DFT results

| crystal | symmetry | method | E_f [eV atom⁻¹] |
|---|---|---|---|
| rhombohedral BiAlO3 | R3c | HSE06 hybrid DFT | -2.1 |
| HgCa26S27 | Fm-3m | r2SCAN meta-GGA | -2.4 |
| ordered Sn0.5Ge0.5O | P2_1 | vdW-DF3-opt2 | -1.4 |
| OsNb3 | P4/mmm | r2SCAN meta-GGA | -0.3 |
| RuYSi | Pnma | r2SCAN meta-GGA | -0.9 |
| CdKP | P6_3/mmc | r2SCAN meta-GGA | -0.5 |
| ThHfN2 | R-3m | r2SCAN meta-GGA | -1.8 |
| CuCaAs | P-6m2 | r2SCAN meta-GGA | -0.9 |
| Rh2ThGe2 | I4/mmm | r²SCAN+rVV10 | -0.9 |
| LuTa8Ru | P4/nmm | r2SCAN meta-GGA | -0.1 |
| AgSc2 | Pnma | r2SCAN meta-GGA | -0.2 |
| Pb3GeO5 | P21 | r2SCAN meta-GGA | -1.5 |